| formula | space group | case | method | remark | result | experiment |
|---|---|---|---|---|---|---|
| CuPt-ordered InAs0.5Sb0.5 | - | germanium substitutional on antimony, 1/7 substitution | r2SCAN | - | electronic density of states near the Fermi level (within about 0.4 eV) 0.136 states/eV per atom | - |
| HfZrSi2 | P21/m | - | PBE | - | electronic density of states near the Fermi level (within about 0.2 eV) 0.243 states/eV per atom | - |
| ordered In0.5Al0.5P0.5As0.5 | R3m, rhombohedral | (11-20) surface, t_film = 8.1 Å | PBE+D3(BJ) | - | IP 5.21 eV | - |
| ordered Li9Si3.5Ge0.5 | P3m1, trigonal | - | PET-OMat-S (machine-learned potential) | - | Voigt–Reuss–Hill shear modulus 29.02 GPa; Hill Young's modulus EH 69.52 GPa; highest zone-center phonon frequency of the computed cell 484.8 cm-1; formation energy referenced to the P63/mmc phases of Li9Ge4 and Li9Si4 1.007 meV/atom; Poisson's ratio νH in the Hill approximation 0.198; polycrystalline P-wave velocity 6.767 km/s | - |
| Al4CuW | Cmme, orthorhombic | nickel substitutional on copper, 1/6 substitution | SevenNet-l3i5 (machine-learned potential) | - | ΔE_sub -0.78 eV | - |
| bcc iron | Im-3m, cubic | (110) surface, t_film = 9.8 Å | PBEsol | - | electronic density of states near the Fermi level (within about 0.2 eV) 1.145 states/eV per atom; spin polarization near the Fermi level 22.00 %; maximum atom-resolved spin moment 2.422 μ_B | - |
| AgPdMg2 | Cmmm, orthorhombic | cadmium substitutional on silver, +1.2% biaxial strain in the (110) plane, 1/8 doping | PBE | - | a-axis lattice constant 4.556 Å; b-axis lattice constant 4.627 Å; lattice parameter c 6.722 Å; average distance from the dopant site to its 14 nearest neighbors 3.096 Å; relative variation of the volume per atom 0.388 % | - |
| theta-aluminum oxide | - | (100) surface, t_film = 5.8 Å | PBE | - | mean nearest-neighbour (NN) spacing 1.806 Å; geometric slab thickness excluding atomic radii 3.947 Å; minimum interatomic distance 1.788 Å | - |
| pseudocubic cadmium indium selenide | - | neutral indium-on-cadmium antisite defect, calculated in a cell of 28 atoms | PBEsol | - | average outward displacement of the defect's nearest neighbors -0.022 Å; maximum host-atom displacement Δr_max 0.042 Å | - |
| SrSn2Pb | P4/mmm | - | PBEsol | doubtful: it includes the strain energy of another functional's geometry | ΔHf -0.42 eV per atom | - |
| Sc2BiFeO6 | R3 | neutral Bi interstitial, 40-atom cell | PBE | - | total magnetic moment per cell 17 μ_B; maximum atom-resolved spin moment 3.807 μ_B | - |
| ordered SnS1.5Te0.25Se0.25 | R3m, rhombohedral | - | PBE | - | bulk modulus B 35 GPa | - |
| CuAl | R-3m, rhombohedral | (10-11) surface, t_film = 9.6 Å | rev-vdW-DF2 | - | workfunction 4.41 eV | - |
| CaMg2Sb2 | - | (0001) film, about 8 Å thick | r2SCAN | - | electron affinity χ 2.27 eV | - |
| MnP-type cobalt arsenide | - | tin substitutional on arsenic, 1/16 substitution | r2SCAN+rVV10 | doubtful: the average over energy may be far from the value at the Fermi level itself, and can even change the other way | spin polarization near the Fermi level 22.31 % | - |
| GeSi6 | Cm | C substituting for Ge (site 2 of 2), 1 in 6 | SCAN | doubtful: it includes the strain energy of another functional's geometry | ΔE_sub 1.03 eV | - |
| ZnGeBr6 | R3, rhombohedral | - | PET-MAD-S 1.6+D3(BJ) (machine-learned potential) | - | Voigt–Reuss–Hill shear modulus 10.20 GPa; Hill Young's modulus EH 25.94 GPa; C11 51.90 GPa; C12 20.63 GPa; C13 3.67 GPa; C33 26.68 GPa | - |
| Hf3TiS8 | P2/m | sheet, 2 layers | PBE+D3(BJ) | - | calculated bandgap 0.58 eV | - |
| δ′-dititanium nitride | - | (001) surface, t_film = 4.4 Å | PBEsol | - | workfunction 3.37 eV | - |
| ordered Sn0.5Ge0.5S0.25Se0.75 | Pm, monoclinic | atomically thin sheet, 1 layer thick | LDA | - | effective mass of electrons 0.20 m_0 | - |
| TiTaSi4 | C2 | - | PBEsol | - | electronic density of states near the Fermi level (within about 0.4 eV) 0.419 states/eV per atom | - |
| NbTaN | P3m1, trigonal | (11-20) surface, t_film = 7.7 Å | r2SCAN+SOC | doubtful: it includes the strain energy of another functional's geometry | surface energy 2.81 J m-2 | - |
| aluminum nitride | - | - | PBE | - | calculated widest DOS gap near the Fermi level EF 4.175 eV; calculated occupied-unoccupied gap 4.175 eV | band gap = 6.2 eV (wurtzite, 300 K, direct) |
| white tin (tin) | - | (100) surface, t_film = 11.9 Å | revPBE | - | workfunction 3.92 eV | work function = 4.4 eV ((100) face) |